Calculated properties

| Compound | System | Functional | Remark | Result |
|---|---|---|---|---|
| (110) face of silicon whose topmost atoms each carry a single hydrogen atom | O atom (in C5H9O2; bonded to C, and to Si of the surface; accepting an H bond from O) of reacted acetylacetone (enol) (turned into C5H9O2 (with H from the slab, on Si)), adsorbed at a surface density of 0.80 × 10¹⁴ per cm² | HSE06 ΔSCF on r²SCAN+rVV10 geometries | not checked against measurements; other products may be lower | core-level O 1s binding-energy shift (relative to O bonded to C in gaseous Hacac) -1.03 eV |
| Cu adatom at a close-packed step on Cu(100) with Zn at alternate step-edge sites | - | transition-state theory on PBEsol with r²SCAN+rVV10's prefactor | the same calculation in r2SCAN+rVV10 missed its lab check on barriers; the added element's arrangement is assumed | rate per path of hopping along the step's foot (25 °C) 490000 s⁻¹; rate per path of hopping along the step's foot (100 °C) 1.2e+07 s⁻¹; rate per path of hopping along the step's foot (250 °C) 4.5e+08 s⁻¹; rate per path of hopping along the step's foot (400 °C) 3.4e+09 s⁻¹ |